Computed values

Calculations on pyrite-type PtSb2 (space group #205) with GGA-PBEsol yield a D(E) averaged from about 0.4 eV below to about 0.4 eV above E_F of 0.175 states/eV per atom.